Simulation summary

crystal; space group; case; functional; remark; result
ZnB3O4(OH)3; P21/c; (1 0 0) facet, terminated by O over BH, from the bulk band edges; HSE; -; CBM depth below vacuum 1.98 eV
zircon-type yttrium arsenate; -; Mg incorporated on the Y sublattice, under the most favorable growth conditions for the defect; r2SCAN with HSE06 band edges; further charges may be stable; formation energy with the Fermi level at midgap 0.99 eV
AlN; P63mc; Mg migration by the interstitial mechanism, wurtzite, charge +2; r²SCAN; -; "(0 0 1) in-plane migration barrier 1.88 eV; upper bound on the 3D migration barrier 2.15 eV"
α-Ga2O3; R-3c; N on O's site, in the growth that favours it most; r2SCAN with HSE06 band edges; -; formation energy with the Fermi level at midgap 2.65 eV
2H-WS2; P63/mmc; interstitial Zn, in the growth that favours it most; r2SCAN+rVV10 with HSE06 band edges; further charges may be stable; formation energy with the Fermi level at midgap 2.56 eV
MgTiCo4; F-43m; (1 0 0) facet, terminated by a half layer of Mg over 2 Co; r²SCAN; -; specific surface energy 2.20 J m⁻²
Sr2TbAlSe5; Cmc21; Al antisite on the Tb site; r2SCAN+rVV10 with HSE06 band edges; -; "zero-phonon line energy E_ZPL for capture of an electron by the defect with charge +1 2.21 eV; dFC (electron capture, initial charge state +1) 0.78 eV; average phonon energy ⟨ħω⟩ for electron trapping at a defect of charge +1 21 meV; lower limit of the Huang-Rhys parameter for electron capture at q = +1 37.4; classical ΔEb for nonradiative electron capture at charge +1 0.66 eV; peak emission energy Eem for electron capture at charge +1 (if radiative) 1.43 eV"
weberite-type La3TaO7; Cmcm; (110) surface, ending in half a plane of O over O, from the bulk band edges; HSE; -; E_vac − E_VBM 6.35 eV
BaHg; Pm-3m; (1 1 1) facet, terminated by Ba over Hg; r²SCAN; -; vacuum work function 2.22 eV
PtB2S4O16; P-1; -; r2SCAN+rVV10; -; "electron affinity EEA of the free-standing monolayer 4.71 eV; layer thickness z_max − z_min from atomic coordinates 5.44 Å; interlayer spacing in the crystal 5.21 Å; closest interlayer contact distance 2.90 Å"
ordered Mg0.2Cd0.8Te; R3m; Li incorporated on the Cd sublattice, Wyck. 3a, frac. coords. 0 0 0.4, most defect-favoring growth limit; r2SCAN+rVV10 with HSE06 band edges; further charges may be stable; formation energy with the Fermi level at midgap 0.21 eV
Sr2Sb2O2Se3; C2/m; Sn incorporated on the Sb sublattice; r2SCAN with HSE06 band edges; By its imaginary polar vibration the perfect crystal would distort at 0 K, and these numbers are for the undistorted form; "ε(-1/0) − Ev 0.00 eV; Ec − ε(-1/0) 1.16 eV"
CsSnSe3; P-1; Se vacancy, Wyckoff position 2i (0.19, 0.62, 0.61); r2SCAN+rVV10 with HSE06 band edges; "further charges may be stable; From another starting structure this defect rearranged the whole cell, so a lower form exists, its energies are upper limits, and its levels may be wrong"; "ε(0/+2) − Ev 0.69 eV; Ec − ε(0/+2) 1.21 eV; ε(-1/0) − Ev 1.58 eV; Ec − ε(-1/0) 0.31 eV; ε(-2/-1) − Ev 1.67 eV; Ec − ε(-2/-1) 0.22 eV"
Fr2ZrW3O12; C2; Zr self-interstitial; r2SCAN with HSE06 band edges; -; "number of unpaired electrons in the +4 charge state 0.00; number of unpaired electrons in the +3 charge state 1"
zinc-blende CdSe; F-43m; Se on Cd's site, in the growth that favours it most; r2SCAN+rVV10 with HSE06 band edges; -; formation energy with the Fermi level at midgap 1.47 eV
palmierite-type Ba3Nb2O8; -; (01-15) facet, terminated by O over 2 O; r²SCAN; -; "position of filled surface states above the valence band edge 0.25 eV; unoccupied surface-state depth (Ec − Ess) 0.27 eV; tensile surface stress τ averaged over in-plane directions 0.7 N/m"